Calculations on Al7PSb6 (space group #119) with PET-OMAD-S (machine-learned potential) yield a bulk modulus B0 of 55 GPa.
Calculations on InTlCs2Te2 (space group #6) (superlattice, 1/1 stacking) with GGA-PBEsol yield a bulk modulus B0 of 15 GPa.